DFT results

Tl4WO5 in P21 was studied in DFT (r2SCAN), where its calculated band gap equals 2.76 eV.